First-principles data

HSE06 (partly with r2SCAN force constants) + T-matrix and Boltzmann transport run on 4H-silicon carbide, point defect Mgᵢ, 4H polytype, charge +2, no free-carrier scattering, 1e20 defects/cm³, averaged over directions (remark: the same calculation in r2SCAN missed its lab check on dopants that give free carriers; the defect's scattering is probably a little low; from a small supercell, whose images affect the defect strongly) finished: κL at 200 K = 550 W/m·K, κL at 400 K = 200 W/m·K, κL at 600 K = 127 W/m·K